First-principles data

With r2SCAN, we obtain for the (001) surface of Pd2Cu (I4/mmm) a work function of 5.07 eV.
Calculations on the (001) surface of CaNiAs2 (Cmcm) (no spin) with r2SCAN yield a work function of 4.04 eV.
With r2SCAN, we obtain for the (111) surface plane of TaAs2 (C2/m, No. 12) a work function of 4.94 eV.
With r2SCAN, we obtain for the (001) surface plane of Nb5Si2S4 (I4/mcm, No. 140) a work function of 5.30 eV.
Calculations on the (101) surface plane of Sr2Ag5Sn3 (Ibam, No. 72) with r2SCAN yield a work function of 3.92 eV.
With r2SCAN, we obtain for the (211) surface of TiPt2Cd (Pmmn) a work function of 4.47 eV.
With r2SCAN, we obtain for the (111) surface plane of TiMnCo (Cmcm, No. 63) a work function of 3.97 eV.
With r2SCAN, we obtain for the (01-18) surface plane of ε-Hf3N2 a work function of 2.75 eV.
With r2SCAN, we obtain for the (100) surface plane of Ta2Os5Ga2 (Cmcm, No. 63) a work function of 4.72 eV.
With r2SCAN, we obtain for the (201) surface plane of Mn4ScN5 (C2/m, No. 12) a work function of 3.62 eV.
With r2SCAN+rVV10, we obtain for the (001) surface plane of MoTeSe (P2_1/c, No. 14) a work function of 4.86 eV.
Calculations on the (0001) surface plane of Y3Co8Ge (P6_3/mmc, No. 194) with r2SCAN yield a work function of 2.71 eV.
With r2SCAN, we obtain for the (111) surface plane of ordered Ta0.5Nb0.5 (P4_2/mmc, No. 131) a work function of 3.83 eV.
With r2SCAN, we obtain for the (100) surface plane of FeGa2 (P4/mmm, No. 123) a work function of 4.21 eV.
Calculations on the (100) surface of PdInSn (F-43m) with r2SCAN yield a work function of 4.36 eV.
Calculations on the (311) surface plane of ZnAl3 (Pm-3m, No. 221) with r2SCAN yield a work function of 4.33 eV.